Crystal, Space group, System, Functional, Calculated band gap E_g [eV]
tetragonal AgPt, P4/nmm, in the RuPt lattice, DFT (LDA), 0.00
monoclinic ordered Cs₀.₅Rb₀.₅H₂N, Pm, -, DFT-HSE06, 3.29
rhombohedral MoS₂, -, uniaxially strained by +2% along [0001], HSE06+D3(BJ), 1.54
trigonal ordered Si₀.₄₃₇₅Ge₀.₅₆₂₅, P3m1, uniaxially strained by +1.6% along [0001], GW (G0W0 from r2SCAN), 0.67
tetragonal SrFe₂SiP, I4mm, in the CaFe₂SiP lattice, DFT-HSE06, 0.00
BaClBr, P4/nmm, on the lattice of SrClBr, DFT-HSE06, 5.93
trigonal TiMo₃Si₂C₆, P3m1, uniaxially strained by -1.5% along [0001], HISS+SOC, 0.00
tetragonal LiAgIn₂Te₄, I-4, in the LiAgGa₂Te₄ lattice, DFT-HSE06, 1.93
tetragonal TaW₅Ti₂, I4/mmm, -, DFT-r2SCAN, 0.00
tetragonal AgAl₃As₂Te₂, P-4m2, -, DFT (LDA), 0.68
monoclinic ordered LaAlTe₀.₅Se₁.₅, Pm, -, BLYP, 0.33
trigonal Sn₃SeS₅, P3m1, "(0001) plane strained biaxially by +1.5%, remaining dimensions unchanged", HSE06+D3(BJ), 1.74